Q: What does B3LYP-D4/C-PCM give for the second transition state in the aqueous cleavage of the Si-Si bond of Si(SiH3)F2-SiH3 (a cluster model of silicon) by two HF (3 further explicit waters, etchant at 1 mol/L, its parts already together, associative path; at this point: Si-Si breaks and 3 H transfers)?
A: The Si-Si distance (bond to the leaving group) is 3.468 Å and the magnitude of the imaginary frequency is 79 cm-1.

Task: estimate the B3LYP-D4/C-PCM result for the third intermediate in the aqueous oxidation of the Si-Si bond of Si(SiH3)2F-SiH3 (a cluster model of silicon) by HO2⁻ (3 further explicit waters, etchant at 1 mol/L, multistep oxidation; at this point: adduct).
Answer: Si-Si distance (bond to the leaving group) 2.360 Å, Si-O distance (new bond) 1.879 Å and angle between the new bond and the bond to the leaving group 88 degrees

Task: estimate the B3LYP-D4/C-PCM result for the first transition state in the aqueous oxidation of the Si-Si bond of Si(OH)3-SiH3 (a cluster model of silicon) by H2O2 (6 further explicit waters, etchant at 1 mol/L, multistep oxidation; at this point: Si-O forms and H transfer).
Answer: Si-Si distance (bond to the leaving group) 2.359 Å, magnitude of the imaginary frequency 171 cm-1, Si-O distance (forming bond) 2.065 Å and angle between the forming bond and the bond to the leaving group 80 degrees

Task: estimate the B3LYP-D4/C-PCM result for the second transition state in the aqueous cleavage of the Si-Si bond of SiH(SiH3)2-SiH3 (a cluster model of silicon) by HF2⁻ with NH4⁺ (3 further explicit waters, etchant at 1 mol/L, its parts already together, associative path; at this point: Si-Si breaks and 2 H transfers).
Answer: Si-Si distance (bond to the leaving group) 3.523 Å and magnitude of the imaginary frequency 619 cm-1

Q: What does B3LYP-D4/C-PCM give for the first transition state in the aqueous cleavage of the Si-Si bond of Si(OH)2F-SiH3 (a cluster model of silicon) by HF2⁻ (3 further explicit waters, etchant at 1 mol/L, associative path; at this point: Si-F forms)?
A: The Si-Si distance (bond to the leaving group) is 2.332 Å, the magnitude of the imaginary frequency is 114 cm-1, the Si-F distance (forming bond) is 2.345 Å and the angle between the forming bond and the bond to the leaving group is 76 degrees.

Q: What does B3LYP-D4/C-PCM give for the second transition state in the aqueous oxidation of the Si-Si bond of SiH(SiH3)F-SiH3 (a cluster model of silicon) by H2O2 (3 further explicit waters, etchant at 1 mol/L, multistep oxidation; at this point: Si-O forms, Si-Si breaks, O-O breaks and H transfer)?
A: The Si-Si distance (bond to the leaving group) is 2.452 Å and the magnitude of the imaginary frequency is 198 cm-1.

Task: estimate the B3LYP-D4/C-PCM result for the third transition state in the aqueous cleavage of the Si-Si bond of Si(SiH3)F2-SiH3 (a cluster model of silicon) by HF with acetic acid (3 further explicit waters, etchant at 1 mol/L, its parts already together, associative path; at this point: 2 H transfers).
Answer: Si-Si distance (bond to the leaving group) 4.160 Å and magnitude of the imaginary frequency 679 cm-1

Q: What does B3LYP-D4/C-PCM give for the first transition state in the aqueous oxidation of the Si-Si bond of SiH2(OH)-Si(SiH3)2GeH3 (a cluster model of SiGe) by HO2⁻ (3 further explicit waters, etchant at 1 mol/L, multistep oxidation; at this point: Si-O forms)?
A: The Si-Si distance (bond to the leaving group) is 2.353 Å, the magnitude of the imaginary frequency is 53 cm-1, the Si-O distance (forming bond) is 2.274 Å and the angle between the forming bond and the bond to the leaving group is 81 degrees.

Task: estimate the B3LYP-D4/C-PCM result for the second intermediate in the aqueous cleavage of the Si-Si bond of SiH2(OH)-Si(SiH3)3 (a cluster model of silicon) by F⁻ (3 further explicit waters, etchant at 1 mol/L, associative path; at this point: with the bond broken and a new group on the center).
Answer: Si-Si distance (bond to the leaving group) 4.418 Å, Si-F distance (new bond) 1.632 Å and angle between the new bond and the bond to the leaving group 138 degrees

Task: estimate the B3LYP-D4/C-PCM result for the second intermediate in the aqueous cleavage of the Si-Si bond of Si(SiH3)F2-SiH3 (a cluster model of silicon) by water (helped by ethylenediamine) (3 further explicit waters, etchant at 1 mol/L, associative path; at this point: adduct).
Answer: Si-Si distance (bond to the leaving group) 2.357 Å, Si-O distance (new bond) 1.633 Å and angle between the new bond and the bond to the leaving group 119 degrees

Q: What does B3LYP-D4/C-PCM give for the first transition state in the aqueous oxidation of the Si-Si bond of SiH2-SiH2 in the ring SiH2(SiH2)3 (a cluster model of amorphous silicon) by peracetic acid (3 further explicit waters, etchant at 1 mol/L, multistep oxidation; at this point: Si-O forms and 2 H transfers)?
A: The Si-Si distance (bond to the leaving group) is 2.389 Å and the magnitude of the imaginary frequency is 482 cm-1.

Q: What does B3LYP-D4/C-PCM give for the intermediate in the aqueous oxidation of the Si-Si bond of SiH(SiH3)(OH)-SiH3 (a cluster model of silicon) by HO2⁻ (3 further explicit waters, etchant at 1 mol/L, multistep oxidation; at this point: adduct)?
A: The Si-Si distance (bond to the leaving group) is 2.369 Å.

Task: estimate the ωB97X-D3(BJ) result for the gas-phase oxidative addition Ru(PhEt) + Si2H6 → Ru(PhEt)(SiH3)2 (PhEt: ethylbenzene).
Answer: Si-Si distance (reacting bond in the second reactant) 2.33 Å, Si-Si Mayer bond order (reacting bond in the second reactant) 0.95 and Hirshfeld charge on the Si at the reaction site in the second reactant 0.2 e

Q: What does B3LYP-D4/C-PCM give for the third transition state in the aqueous cleavage of the Si-Si bond of SiH(OH)-SiH2 in the ring SiH(OH)(SiH2)4 (a cluster model of amorphous silicon) by F⁻ (3 further explicit waters, etchant at 1 mol/L, associative path; at this point: H transfer)?
A: The Si-Si distance (bond to the leaving group) is 4.068 Å and the magnitude of the imaginary frequency is 896 cm-1.

Q: What does B3LYP-D4/C-PCM give for the third intermediate in the aqueous cleavage of the Si-Si bond of SiH3-SiH3 (a cluster model of silicon) by water (helped by ethylenediamine) (3 further explicit waters, etchant at 1 mol/L, associative path; at this point: with the bond broken and a new group on the center)?
A: The Si-Si distance (bond to the leaving group) is 7.741 Å, the Si-O distance (new bond) is 1.613 Å and the angle between the new bond and the bond to the leaving group is 6 degrees.

Q: What does B3LYP-D4/C-PCM give for the first transition state in the aqueous cleavage of the Si-Si bond of SiH2(OH)-SiH2OH (a cluster model of silicon) by F⁻ (3 further explicit waters, etchant at 1 mol/L, associative path; at this point: Si-F forms)?
A: The Si-Si distance (bond to the leaving group) is 2.346 Å, the magnitude of the imaginary frequency is 114 cm-1, the Si-F distance (forming bond) is 2.204 Å and the angle between the forming bond and the bond to the leaving group is 88 degrees.

Task: estimate the B3LYP-D4/C-PCM result for the first intermediate in the aqueous cleavage of the Si-Si bond of SiH2(OH)-SiH2OH (a cluster model of silicon) by water (3 further explicit waters, in pure water, associative path; at this point: adduct).
Answer: Si-Si distance (bond to the leaving group) 2.379 Å

Q: What does ωB97X-D3(BJ) give for the pre-reactive complex for the oxidative addition reaction Mo(CO)5 + Si2H6 → Mo(SiH3)2(CO)5 in the gas phase (multiplicity = 1)?
A: The Si-Si distance (bond that the reaction breaks) is 2.32 Å, the Si-Si Mayer bond order (bond that the reaction breaks) is 0.93, the Mo-Si distance (shorter bond that the reaction forms) is 2.77 Å, the Mo-Si Mayer bond order (shorter bond that the reaction forms) is 0.39, the Mo-Si distance (longer bond that the reaction forms) is 3.99 Å and the Mo-Si Mayer bond order (longer bond that the reaction forms) is 0.00.

Q: What does B3LYP-D4/C-PCM give for the first intermediate in the aqueous oxidation of the Si-Si bond of Si(OH)3-SiH3 (a cluster model of silicon) by H2O2 (3 further explicit waters, etchant at 1 mol/L, multistep oxidation; at this point: adduct)?
A: The Si-Si distance (bond to the leaving group) is 2.376 Å.

Q: What does B3LYP-D4/C-PCM give for the first transition state in the aqueous oxidation of the Si-Si bond of SiH(OH)-SiH2 in the ring SiH(OH)(SiH2)4 (a cluster model of amorphous silicon) by peracetic acid (3 further explicit waters, etchant at 1 mol/L, multistep oxidation; at this point: Si-O forms)?
A: The Si-Si distance (bond to the leaving group) is 2.349 Å, the magnitude of the imaginary frequency is 51 cm-1, the Si-O distance (forming bond) is 2.185 Å and the angle between the forming bond and the bond to the leaving group is 81 degrees.

Q: What does B3LYP-D4/C-PCM give for the third transition state in the aqueous cleavage of the Si-Si bond of Si(NH2)3-SiH3 (a cluster model of silicon-rich nitride) by HF (3 further explicit waters, etchant at 1 mol/L, associative path; at this point: 2 H transfers)?
A: The Si-Si distance (bond to the leaving group) is 2.366 Å and the magnitude of the imaginary frequency is 1052 cm-1.

Task: estimate the B3LYP-D4/C-PCM result for the first intermediate in the aqueous cleavage of the Si-Si bond of SiH(OH)-Si on an edge of a ten-atom cage cut from silicon and capped with H, as on a (100) face (a cluster model of silicon) by HF (3 further explicit waters, etchant at 1 mol/L, associative path; at this point: adduct).
Answer: Si-Si distance (bond to the leaving group) 2.368 Å, Si-F distance (new bond) 1.847 Å and angle between the new bond and the bond to the leaving group 88 degrees

Q: What does B3LYP-D4/C-PCM give for the intermediate in the aqueous oxidation of the Si-Si bond of Si(OH)2F-SiH3 (a cluster model of silicon) by HO2⁻ (3 further explicit waters, etchant at 1 mol/L, multistep oxidation; at this point: adduct)?
A: The Si-Si distance (bond to the leaving group) is 2.364 Å.

Task: estimate the B3LYP-D4/C-PCM result for the intermediate in the aqueous oxidation of the Si-Si bond of SiH2-SiH2 in the ring SiH2(SiH2)3 (a cluster model of amorphous silicon) by peracetic acid (3 further explicit waters, etchant at 1 mol/L, multistep oxidation; at this point: with the bond whole).
Answer: Si-Si distance (bond to the leaving group) 2.392 Å